{"formula": "thermal ALD of Ir on Ir(100) from Ir(CH2CHCHCH2)Cp, then CH3OH", "case": "doses: 10 Pa for 2 s then 100 Pa for 10 s, with 5 s purges", "xc": "a mean-field microkinetic model on optB88-vdW//rev-vdW-DF2 (worse than guessing on published processes)", "remark": "this model missed its lab check; the model has no sink for the precursor's carbon, so any that stays limits growth; no growth of Ir, with solid C favoured; that may be false, as this functional puts deposition too far uphill", "net Ir growth per cycle (100 °C) [atoms/nm²]": 0.00, "net Ir growth per cycle (200 °C) [atoms/nm²]": 0.00, "net Ir growth per cycle (300 °C) [atoms/nm²]": 0.00}
{"formula": "clean α-Al₂O₃(0001) surface", "case": "band of the Al-N stretch of N bonded to Al and two C (mixed with the motion of the slab's own bonds; symmetric N-C stretch of CH3 bonded to N; one mode per cell) at the reacting site after the step SiMe2(NMe2)2 → SiMe2(NMe2)* + NMe2*, cell covering 1.4 square nanometres", "xc": "DFT-PBEsol", "remark": "other bonds also changed, which the equation doesn't show; the product may have lower forms", "mean length of the stretching bonds [Å]": 1.829}
{"formula": "amorphous In-Ga-Zn oxide (In:Ga:Zn = 2:1:3)", "case": "Zn atom (bonded to 4 O; to 5 O without the defect; 2.30 Å from the defect) at an O vacancy (charge +2; the missing O was bonded to 1 Ga and 3 Zn; nearest metals Zn at 2.3 Å, Zn at 2.4 Å, Zn at 2.6 Å, Ga at 3.0 Å and Zn at 3.4 Å)", "xc": "HSE06 on r²SCAN geometries", "remark": "such values missed their lab check; a learned potential made the glass", "quadrupole coupling C_Q of ⁶⁷Zn [MHz]": -16.6}
{"formula": "clean Cu(111)", "case": "one impact of a neutral 75 eV Ar atom, impinging along the normal, 0.1 Å off the middle of the widest gap between top atoms, lateral distances 1.36 Å and 1.47 Å to two Cu atoms at the top, 0 K slab", "xc": "r²SCAN molecular dynamics", "remark": "not checked against measurements; one trajectory, not a mean", "number of the slab's bonds left broken": 0.00}
{"formula": "amorphous InGaZnO4 (cooled at 270 K/ps)", "case": "O atom (neighbours Zn at 1.92 Å (which has 4 O), Zn at 2.08 Å (4 O), In at 2.16 Å (5 O), In at 2.28 Å (5 O); 3.24 Å from the defect) at an O vacancy (charge +2; the missing O was bonded to 1 In, 1 Ga and 1 Zn; nearest metals In at 2.6 Å, Zn at 2.7 Å, Zn at 2.8 Å, Ga at 2.9 Å and In at 3.1 Å)", "xc": "LAK with a full core hole on r²SCAN geometries", "remark": "such values missed their lab check; a learned potential made the glass; includes a lasting rearrangement of the glass", "shift of the onset of the O K-edge absorption (relative to the same atom without the defect) [eV]": 0.32, "shift of the centroid of the O K-edge absorption (relative to the same atom without the defect) [eV]": -0.13}
{"formula": "6-fold site of α-AlF₃(011̄2)", "case": "reaction Al(NH3)* + 3 F* → Al vacancy + AlF3(NH3)(g) at a top Al atom (originally bonded to 6 F), simulation cell with a 1.92 nm² cross-section parallel to the surface", "xc": "RPBE//r²SCAN+rVV10", "remark": "not checked against measurements; a state may be metastable", "desorption energy of the etch product [eV]": 2.99}
{"formula": "the reaction AlH3(N(CH3)3)* → AlH2(N(CH3)3)* + H* on Al-terminated RuAl(100) precovered with 2.5 (EtCp) per nm²", "case": "1.61 nm² cell", "xc": "harmonic transition-state theory on optB88-vdW//rev-vdW-DF2", "remark": "the same calculation in rev-vdW-DF2 missed its lab check on clean surfaces' barriers; the layer rearranges into a higher form than its reference, and a lower one may exist; the search may have missed a lower arrangement of the layer; any barrier to entering the layer is left out; may be too fast, as any rise to the separated fragments isn't counted", "log10 of the reaction probability per collision from the gas (300 °C, if the layer doesn't block it)": -4.2}
{"formula": "dimerized Si₀.₅Ge₀.₅(100)-(2×1) with all dimer atoms singly capped by hydrogen", "case": "etch step (*Ge)(*Si)SiH2 → the surface without it + SiH2(g) (SiH2 leaving; once the site has reacted with 1 H2), at the Si that starts bonded to H at 1.49, H at 1.49, Si at 2.35 and Ge at 2.39 Å, whose 2.39 Å bond breaks, whose 2.35 Å bond breaks, 1.22 nm² cell", "xc": "r²SCAN+rVV10", "remark": "one random arrangement of the alloy", "change in the cell's outward dipole (after the step, with any gaseous product gone, from the surface before the step) [e Å]": -0.05}